Simulation summary

Al4Ga2PdLa (No. 123), Au dopant on a Pd site, 1/4 substitution by HSEsol => density of states N(E) averaged over approximately E_F ± 0.4 eV 0.173 states/eV per atom